DFT results

CuZnO2 (R3m), In substituting for Zn, 25% In by r2SCAN -> D(E) averaged from about 0.4 eV below to about 0.4 eV above E$_F$ 0.463 states/eV per atom
Nb2CSn MAX phase (P63/mmc) by PBEsol -> D(E) averaged from about 0.4 eV below to about 0.4 eV above E$_F$ 0.475 states/eV per atom
cubic MnTe$_2$ (manganese ditelluride) (Pa-3), substitutional Bi impurity at the Te site, Bi doping level: 6.25% by revPBE -> D(E) averaged from about 0.4 eV below to about 0.4 eV above E$_F$ 0.658 states/eV per atom, degree of spin polarisation around E$_F$ -12.57 %, cell spin magnetic moment 26.51 Bohr magnetons, highest spin magnetic moment among all atomic sites 3.557 Bohr magnetons
monoclinic ordered TiGe$_{0.25}$Si$_{1.75}$ (C2) by PBEsol -> D(E) averaged from about 0.4 eV below to about 0.4 eV above E$_F$ 0.354 states/eV per atom
triclinic RhSb$_2$Se$_8$ (P-1) by r2SCAN -> D(E) averaged from about 0.4 eV below to about 0.4 eV above E$_F$ 0.313 states/eV per atom
TaPbS2 (P63/mmc) by AM05 (remark: doubtful) -> D(E) averaged from about 0.4 eV below to about 0.4 eV above E$_F$ 0.341 states/eV per atom
NbMoTe4 (P-6m2), Sb substituting for Te (next to 3 Mo), under +2.4% of biaxial strain in the (0001) plane, 6.25% Sb by rev-vdW-DF2 (remark: doubtful: the cells may differ in a second way, such as a distortion that only some of them made, so their differences needn't come from the stated change) -> D(E) averaged from about 0.4 eV below to about 0.4 eV above E$_F$ 0.516 states/eV per atom
cubic ordered Hf$_{0.25}$Zr$_{0.75}$N (Pm-3m) by revTPSS -> D(E) averaged from about 0.4 eV below to about 0.4 eV above E$_F$ 0.326 states/eV per atom, ZrN–HfN mixing energy (Fm-3m endmembers as reference) 2.935 meV/atom
cubic Laves phase ThIr$_2$, substitutional Ta impurity at the Th site, substitution level 1/8 by PBEsol -> D(E) averaged from about 0.4 eV below to about 0.4 eV above E$_F$ 0.879 states/eV per atom
monoclinic Pt$_5$SSe$_7$Te$_2$ (Cm) by PBE+D3(BJ) -> D(E) averaged from about 0.4 eV below to about 0.4 eV above E$_F$ 0.287 states/eV per atom
rhombohedral ordered Ge$_{0.9}$Sn$_{0.1}$ (R3m), neutral Ge vacancy (site 6 of 9), 30 atoms/cell by PBEsol -> D(E) averaged from about 0.4 eV below to about 0.4 eV above E$_F$ 0.230 states/eV per atom
rhombohedral CSi$_3$ (R3m), neutral Si vacancy (next to 4 Si), 28 atoms/cell by GFN1-xTB (tight binding) (remark: doubtful: it relaxed to a cell whose proportions differ from the given one's by over 8%) -> D(E) averaged from about 0.4 eV below to about 0.4 eV above E$_F$ 0.114 states/eV per atom